Crystal, Symmetry, Case, Functional, Calculated lowest direct bandgap [eV]
ordered In0.25Al0.75P(010) surface, "Cm, no. 8", d_slab = 3.9 Å, hybrid DFT (HSE06), 3.097
Ba2HgAsSb(100) surface, "P2_1/m, no. 11", d_slab = 15.3 Å, SCAN, 0.452
Mg3Hf2TiN6, -, "(100) slab, around 13 Å in thickness, indices relative to the ordered structure's axes, outermost Mg exchanged for Zn", GW (G0W0@r2SCAN), 2.433
Cd2ZnS2Te(010) surface, "Imm2, no. 44", d_slab = 8.4 Å, HSE12+SOC, 1.996
ScO2, "C2/m, no. 12", -, r2SCAN+D3(BJ), 4.107
Na2Tl3Br5, C2/m, "(110) surface, 8.4 Å film", DFT (r2SCAN), 3.492
Hg3SeTe2(010) surface, "Imm2, no. 44", d_slab = 20.3 Å, hybrid DFT (HSE06), 0.461
Y2HfO5(001) surface, "Cmcm, no. 63", d_slab = 5.4 Å, HSE06@PBE, 4.172
CaTlI3, P21/m, -, SOGGA, 3.152
Cs2BaI4, "C2/m, no. 12", -, hybrid DFT (HSE06), 4.583
Na2LiPSe4(100) surface, "I-4, no. 82", d_slab = 10.7 Å, r2SCAN+D3(BJ), 2.007
P2S3, "Pmn2_1, no. 31", "free-standing 2D crystal, 3-layer-thick film", HSE06+D3, 3.472